When BaAs2O6 [Fd-3m, No. 227] is calculated with DFT-r2SCAN, the E_f is -1.83 eV/atom.

When NiV6Te6 [P-62m, No. 189] is calculated with r2SCAN+rVV10, the E_f is -0.47 eV/atom.

When Au2Sc2SnS4 [Pm] is calculated with r2SCAN+rVV10, the E_f is -1.28 eV/atom.

We ran DFT-r2SCAN on Hf3TaSb4 [R3, No. 146] and found that its E_f is -0.46 eV/atom.